Computed values

orthorhombic C$_{3}$F$_{4}$ (space group Pbcn, No. 60), (101) face; r2SCAN+rVV10; surface energy: 0.15 J/m2
PdAu (space group I41/amd), (111) surface; DFT-r2SCAN; surface energy: 1.42 J/m2
Ga2Ti4N3 (space group P-3m1), (01-13) surface; DFT-r2SCAN; surface energy: 1.28 J/m2
hexagonal Ga$_{2}$SeS (space group P6$_{3}$mc, No. 186), (11$\bar{2}$0) face; r2SCAN+rVV10; surface energy: 0.87 J/m2
YPt2B (space group P6222), (20-23) surface; DFT-r2SCAN; surface energy: 1.95 J/m2
trigonal Ba$_{4}$Ag$_{2}$As$_{2}$SeS (space group P$\bar{3}$m1, No. 164), (10$\bar{1}$0) face; r2SCAN+rVV10; surface energy: 0.70 J/m2
CaCO3 (space group R3m), (01-15) surface; DFT-r2SCAN (remark: perhaps lowered by a distortion); surface energy: 0.68 J/m2; vs expt.: CaCO3 (R-3c): surface energy = 0.23 J/m² (single crystal, 298 K)
monoclinic PdHfTi$_{2}$S$_{6}$ (space group Cm, No. 8), (100) face; DFT-r2SCAN; surface energy: 0.45 J/m2
monoclinic VO$_{2}$F (vanadium dioxide fluoride) (space group P2/c, No. 13), (10$\bar{1}$) face; r2SCAN+rVV10; surface energy: 0.20 J/m2
La4PdO7 (space group C2/m), (20-1) surface; DFT-r2SCAN; surface energy: 0.74 J/m2
rhombohedral Ti$_{6}$Ru$_{7}$Be (space group R$\bar{3}$, No. 148), (10$\bar{1}$0) face; DFT-r2SCAN; surface energy: 2.85 J/m2
monoclinic KNa$_{11}$BiNb$_{3}$O$_{16}$ (space group C2, No. 5), (110) face; DFT-r2SCAN; surface energy: 0.68 J/m2